Compound & Symmetry & Case & Functional & Remark & Result \\
\hline
Li2MnZrSe4 & P2/m & no spin & DFT-PBEsol & - & density of states within about 0.4 eV of the Fermi energy 0.729 states/eV per atom; ΔE vs. FM start 961.9 meV per Mn atom \\
Mn3PtPdNi7 & Pmmm & - & PBEsol+SOC & - & density of states within about 0.4 eV of the Fermi energy 1.113 states/eV per atom; largest local spin magnetic moment μ_spin 3.278 Bohr magnetons; max. abs. orbital moment on a single atom 0.029 Bohr magnetons \\
Pu2InGe & P4/mmm & - & DFT-HSE06 & not the ground state; doubtful: it relaxed to a cell whose proportions differ from the given one's by over 8% & density of states within about 0.4 eV of the Fermi energy 0.561 states/eV per atom; largest local spin magnetic moment μ_spin 5.204 Bohr magnetons \\
Ba2CaCu2Tl2O8 & I4/mmm & +2.4% uniaxial strain along [100], other dimensions held & WC & - & density of states within about 0.4 eV of the Fermi energy 0.161 states/eV per atom \\
triclinic ScICl & P1, #1 & (001) in-plane biaxial strain of -0.75% & DFT (LDA) & doubtful: the average over energy may be far from the value at the Fermi level itself, and can even change the other way & density of states within about 0.4 eV of the Fermi energy 0.704 states/eV per atom \\
trigonal GaCoSrO6 & P-31c, #163 & - & r2SCAN-L & - & density of states within about 0.4 eV of the Fermi energy 0.569 states/eV per atom; spin polarisation of the electronic states near the Fermi level -97.99 %; largest local spin magnetic moment μ_spin 1.250 Bohr magnetons \\
orthorhombic dinickel silicide & Pnma, #62 & (100) in-plane biaxial strain of -0.75% & DFT-PBEsol & - & density of states within about 0.4 eV of the Fermi energy 0.404 states/eV per atom; strain energy per atom 1.171 meV/atom; average in-plane normal stress (+ tensile, − compressive) -2.474 GPa \\
rhombohedral AlNiLa2O6 & R-3, #148 & antiferromagnetic order between adjacent (0001) planes & DFT-HSE06 & - & density of states within about 0.4 eV of the Fermi energy 0.189 states/eV per atom; largest local spin magnetic moment μ_spin 1.183 Bohr magnetons \\
monoclinic C10H4Bi2S2 & P21/c, #14 & - & SOGGA & - & density of states within about 0.4 eV of the Fermi energy 0.095 states/eV per atom \\
monoclinic Ni6Fe5Si & C2/m, #12 & - & r2SCAN+rVV10 & - & density of states within about 0.4 eV of the Fermi energy 0.591 states/eV per atom; spin polarisation of the electronic states near the Fermi level -48.29 %; largest local spin magnetic moment μ_spin 2.999 Bohr magnetons \\
monoclinic Au9CuAg2 & C2/m, #12 & +1.5% biaxial strain parallel to (100), zero out-of-plane strain & DFT-r2SCAN & - & density of states within about 0.4 eV of the Fermi energy 0.261 states/eV per atom; strain energy per atom 6.918 meV/atom; average in-plane normal stress (+ tensile, − compressive) 4.105 GPa \\
orthorhombic PtCu3Ag3 & Cmcm, #63 & (100) in-plane biaxial strain of +0.5% & optPBE-vdW & - & density of states within about 0.4 eV of the Fermi energy 0.310 states/eV per atom; strain energy per atom 0.370 meV/atom; average in-plane normal stress (+ tensile, − compressive) 0.726 GPa \\
ScFeSb & P63mc & no spin & r2SCAN-L & - & density of states within about 0.4 eV of the Fermi energy 1.002 states/eV per atom \\
monoclinic TaMoTiC3 & C2/m, #12 & - & TPSS & - & density of states within about 0.4 eV of the Fermi energy 0.393 states/eV per atom \\
orthorhombic IrTi2WO8 & Cmm2, #35 & uniaxially strained by -1.5% along [001] & DFT-r2SCAN & - & density of states within about 0.4 eV of the Fermi energy 0.185 states/eV per atom; strain energy per atom 2.100 meV/atom; longitudinal stress in uniaxial tension (+) or compression (−) -4.033 GPa \\
Au3Cd2AsO6 & C2/m & on the lattice of Ag3Cd2AsO6 & r2SCAN+D3(BJ) & - & density of states within about 0.4 eV of the Fermi energy 0.147 states/eV per atom \\
monoclinic AgGe2Te3 & C2/m, #12 & Immm ordering & mBEEF & - & density of states within about 0.4 eV of the Fermi energy 0.422 states/eV per atom \\
orthorhombic ordered In2CS0.5Te0.25Se0.25 & Imm2, #44 & - & DFT-r2SCAN & - & density of states within about 0.4 eV of the Fermi energy 0.193 states/eV per atom \\
hexagonal InTi4As3 & P63/mmc, #194 & (11-20) in-plane biaxial strain of +3% & HSE12 & - & density of states within about 0.4 eV of the Fermi energy 0.392 states/eV per atom \\
orthorhombic In2Co & Fddd, #70 & uniaxially strained by -1.5% along [001] & DFT-PBEsol & - & density of states within about 0.4 eV of the Fermi energy 0.929 states/eV per atom; strain energy per atom 2.062 meV/atom; longitudinal stress in uniaxial tension (+) or compression (−) -2.533 GPa \\
C12H16Cl2AuN4O2 & P-1 & +0.8% biaxial strain in the (001) plane & rVV10 & doubtful: the average over energy may be far from the value at the Fermi level itself, and can even change the other way & density of states within about 0.4 eV of the Fermi energy 0.074 states/eV per atom \\
cubic AuSbAs & P213, #198 & lattice parameters set to AuBiAs values & SOGGA & - & density of states within about 0.4 eV of the Fermi energy 0.410 states/eV per atom \\
monoclinic Co2Lu2Y2Mg3 & P2/m, #10 & - & optPBE-vdW & - & density of states within about 0.4 eV of the Fermi energy 0.891 states/eV per atom \\
rhombohedral NiRu6Fe2Sc3 & R-3m, #166 & - & DFT-PBEsol & doubtful & density of states within about 0.4 eV of the Fermi energy 1.125 states/eV per atom \\
trigonal PtTeSe & P-3m1, #164 & - & rev-vdW-DF2 & - & density of states within about 0.4 eV of the Fermi energy 0.374 states/eV per atom \\
trigonal Al2TaHf3C2 & P3m1, #156 & - & DFT (LDA) & - & density of states within about 0.4 eV of the Fermi energy 0.319 states/eV per atom \\
monoclinic Co4V3TaGe4 & Cc, #9 & - & HSE12 & - & density of states within about 0.4 eV of the Fermi energy 0.221 states/eV per atom \\
trigonal Bi2MnPb3O9 & P-3m1, #164 & lattice parameters set to Ba3MnBi2O9 values & DFT-HSE06 & - & density of states within about 0.4 eV of the Fermi energy 0.074 states/eV per atom; spin polarisation of the electronic states near the Fermi level 8.87 %; largest local spin magnetic moment μ_spin 3.156 Bohr magnetons \\
tetragonal PtCr2WN & P4/mmm, #123 & - & DFT (LDA) & - & density of states within about 0.4 eV of the Fermi energy 1.063 states/eV per atom; largest local spin magnetic moment μ_spin 1.023 Bohr magnetons \\
monoclinic Nb2TaHfS8 & C2/m, #12 & (100) in-plane biaxial strain of +2% & vdW-DF-C09 & - & density of states within about 0.4 eV of the Fermi energy 0.420 states/eV per atom \\
tetragonal PbSn3Au2 & P42/mcm, #132 & - & DFT-PBEsol & doubtful: the k-mesh, or the interpolation on it, may be too coarse & density of states within about 0.4 eV of the Fermi energy 0.562 states/eV per atom \\
VMoCu14 & Imm2 & - & DFT-PBEsol & - & density of states within about 0.4 eV of the Fermi energy 0.616 states/eV per atom; spin polarisation of the electronic states near the Fermi level 9.63 %; largest local spin magnetic moment μ_spin 1.411 Bohr magnetons \\